HfTi3C2Si2 in Pm, neutral Ti vacancy (site 3 of 3), 32-atom cell, from the pure elements | TM (remark: doubtful: it includes the strain energy of another functional's geometry) | E_f: 4.8 eV
NbS₈Ta₂W in P-6m2 | r²SCAN+D3(BJ) | a-axis lattice constant: 3.285 Å | c: 24.54 Å
La₂MgSn₉ in P4/mmm, neutral Sn vacancy (V_Sn) (site 1 of 4), 24-atom cell | r²SCAN (remark: doubtful) | density of states within about 0.4 eV of the Fermi energy: 0.532 states/eV per atom
Se₃Te₅W₄ in P3m1, Sb on the Te site (Sb_Te) (site 3 of 5), 1 in 15 | vdW-DF-C09 (remark: doubtful) | total spin moment per cell: 0.329 μB | largest atomic spin magnetic moment: 0.070 μB
Se₂TeZn₃(010) slab in Cc, 18.4 Å film | r²SCAN+D4 | calculated lowest direct bandgap: 2.049 eV
zinc-blende BeSe in F-43m, C substituting for Se, 1 in 27 | r²SCAN+rVV10 (remark: doubtful: the moment doesn't fit the electron count, so bands are partly filled on this k-mesh) | total spin moment per cell: 1.185 μB | largest atomic spin magnetic moment: 0.323 μB
Cl₄GeMn in C2/m, neutral Cu interstitial (Cuᵢ), 36-atom cell | HSE | calculated max. energy gap near E_F: 2.960 eV | calculated E_LUMO − E_HOMO: 0.303 eV | total spin moment per cell: 29 μB | largest atomic spin magnetic moment: 4.593 μB
V7Al in R-3m, Si substituting for Al, 1 in 4 | r²SCAN | a-axis lattice constant: 8.481 Å | c: 10.33 Å | average distance from the dopant site to its 14 nearest neighbors: 2.769 Å | lattice volume change on a per-atom basis: -0.757 %
F₈MgSrZn₂ in Cmmm | HSE | calculated energy gap: 7.2 eV
MoPdPt, (110)-oriented slab, about 11 Å thick (on the ordered crystal's own axes), with Au for the outermost Pd | HSEsol | density of states within about 0.2 eV of the Fermi energy: 0.466 states/eV per atom
Cs4RbCuO2Se in P4/mmm, K substituting for Rb, 1 in 4 | HSE | calculated max. energy gap near E_F: 2.045 eV | calculated E_LUMO − E_HOMO: 2.045 eV
MgSc2Mn in P4/mmm, neutral Mg vacancy, 32-atom cell | HSE | density of states within about 0.4 eV of the Fermi energy: 0.642 states/eV per atom | spin polarization P close to the Fermi level: -22.43 % | total spin moment per cell: 22.8 μB | largest atomic spin magnetic moment: 3.835 μB
beta′-Mg₉Si₅, Ag on the Mg site (Ag_Mg) (4-fold site), 1 in 18 | optPBE-vdW | density of states within about 0.4 eV of the Fermi energy: 0.221 states/eV per atom
In₂Se₄Zn in P3m1 | PET-OMat-S+D3(BJ) (machine-learned potential) | B_0: 42 GPa
Al₅InN₆ in P3m1 | GGA-PBEsol | calculated max. energy gap near E_F: 1.433 eV | calculated E_LUMO − E_HOMO: 1.433 eV
Br₃Cl₃HgInTl in P1 | SevenNet-l3i5 (machine-learned potential) | G_VRH: 3.92 GPa | Young's modulus (Voigt–Reuss–Hill average): 10.31 GPa | maximum zone-centre phonon frequency ω_max of the modelled cell: 269.3 cm⁻¹ | mixing enthalpy with respect to P312 TlHgInCl₆ and P312 TlHgInBr₆: -8.610 meV/atom | VRH Poisson's ratio: 0.314 | isotropic aggregate V_P: 1.792 km s⁻¹
ScRhPtSn in I-4m2, (100) surface, 8.4 Å film | HSE | density of states within about 0.2 eV of the Fermi energy: 0.508 states/eV per atom
Ca2Zn4InGa3 in C222, Li substituting for Zn (site 1 of 3), 1 in 12 | optB88-vdW (remark: doubtful: it includes the strain energy of another functional's geometry) | substitution energy E_sub: -0.1 eV
AsIn₄PSb₂ in I-4 | GGA-PBEsol | isotropic aggregate V_P: 3.883 km s⁻¹ | transverse sound velocity v_t of the polycrystalline aggregate: 2.099 km s⁻¹ | elastic Debye temperature θ_D: 223.3 K
HfSSe in P3m1 | r²SCAN+D3(BJ) | a-axis lattice constant: 3.682 Å | c: 30.17 Å
Cl₄CuLi₃(11-20) slab in R3m, 5.7 Å film | r²SCAN | E_vac − E_CBM: 2.2 eV
KTaN2 in I-42d, (110) surface, 4.1 Å film | r²SCAN | E_vac − E_CBM: 2.6 eV
As₃Bi₂La₈SbTe₂ in P-1 | r²SCAN | density: 6.649 g cm⁻³ | average nearest-neighbor distance: 3.178 Å | a-axis lattice constant: 9.085 Å | unit-cell parameter b: 9.089 Å | c: 9.092 Å | mean separation ⟨d⟩ between arsenic and its 6 closest neighbors: 3.187 Å
InGa2As2Sb in I-4m2, (100) surface, 4.2 Å film | HSE12 | calculated lowest direct bandgap: 1.671 eV
RbMgSbBr6 in P312 | HSE | a-axis lattice constant: 7.133 Å | c: 7.721 Å | density: 3.470 g cm⁻³ | average nearest-neighbor distance: 2.793 Å | minimum nearest-neighbour distance: 2.690 Å
Br₅Na₃Rb₂(010) slab in C2/m, 8.9 Å film | r²SCAN+D3(BJ)-ATM | ionization potential (IP): 5.7 eV
Ni₁₂Ti in I4/mmm, Al on the Ni site (Al_Ni) (12-fold site), 1 in 24 | r²SCAN | a-axis lattice constant: 7.989 Å | c: 4.605 Å | average distance from the dopant site to its 12 nearest neighbors: 2.541 Å | lattice volume change on a per-atom basis: 0.836 %
Al₅Co(11-20) slab in P-3m1, 8.4 Å film | HSE (remark: doubtful) | work function φ: 3.9 eV
N₄Sc₃Zr in Cmmm | HSE | density of states within about 0.4 eV of the Fermi energy: 0.136 states/eV per atom
CoCuAl2 in Fm-3m, Ni substituting for Cu, 1 in 8 | r²SCAN | a-axis lattice constant: 5.765 Å | average distance from the dopant site to its 8 nearest neighbors: 2.479 Å | lattice volume change on a per-atom basis: -0.568 %
Cu₄Pt₅W(110) slab in P4/mmm, 5.9 Å film | HSE | calculated energy gap: 0.0 eV
Bi3Sb5O4S8 in Imm2 | EV93 | median optical transition energy: 2.146 eV